Calculated properties

r²SCAN predicts that W₅Ta₆Ti [P2/m, #10] has an E_form of -0.06 eV atom⁻¹.